| crystal | space group | case | theory | remark | result | experiment |
|---|---|---|---|---|---|---|
| Ta5TiN3 | Cm | - | RPBE | - | density of states within about 0.2 eV of the Fermi level 0.312 states/eV per atom | - |
| In2NTe | R-3m, no. 166 | - | PW91 | - | energy of formation 0.2 eV per atom | - |
| wurtzite gallium arsenide | - | - | LAK | - | energy of formation -0.5 eV per atom | GaAs (F-43m): formation enthalpy -71 kJ/mol (298 K) |
| Ti2CN | R-3m, no. 166 | +0.75% biaxial strain in the (0001) plane | LDA | - | volume 9 Å³ per atom | - |
| CdHg3Te4 | Cm, no. 8 | - | PBE | - | volume 37 Å³ per atom | - |
| TiNbCl6 | Fm-3m, no. 225 | - | SevenNet-0 (machine-learned potential) | - | shear modulus (Hill average) 19.35 GPa; Young's modulus (Hill average) 48.75 GPa; elastic constant C11 77.06 GPa; elastic constant C12 12.22 GPa; elastic constant C44 13.51 GPa; Poisson's ratio (Hill average) 0.260 | - |
| InY3Al2N6 | P3m1 | - | PBEsol | - | mean electron mass 0.25 electron masses | - |
| Ge4SSe3 | Pm | - | PBE | doubtful | hole mass (harmonic mean over directions) 0.567 m_e | - |